Task: estimate the PBE result for VSn2NbTe8 (P2/m).
Answer: density of states within about 0.4 eV of the Fermi energy 0.660 states/eV per atom, spin polarization ratio near the Fermi energy 21.47 % and maximum site-projected spin moment 2.282 μB

Task: estimate the r2SCAN result for CdAl₂O₄ (Fd-3m) (using the ZnAl₂O₄ cell parameters).
Answer: calculated band gap Eg 3.8 eV